Simulation summary

Calculations on MgPdAl2 [Cmcm] (pair: Al Mg) with PET-MAD scaled to r²SCAN, in a cluster expansion on structures that the potential relaxed and DFT didn't (remark: or higher) yield a temperature of full disorder by a learned potential's cluster expansion, scaled to DFT of 4000 K.

With PET-MAD scaled to r²SCAN, in a cluster expansion on structures that the potential relaxed and DFT didn't, we obtain for Na2Sr2Hg [I4/mmm] (pair: Na Sr) (remark: or higher) a temperature of full disorder by a learned potential's cluster expansion, scaled to DFT of 4000 K.